gaseous ZrF3, name: zirconium trifluoride | ωB97M-V//ωB97X-D3(BJ) (remark: not checked against measurements) | adiabatic ionization energy: 7.88 eV | vertical electron affinity: 0.96 eV | adiabatic electron affinity: 1.01 eV | anion vertical detachment energy: 1.06 eV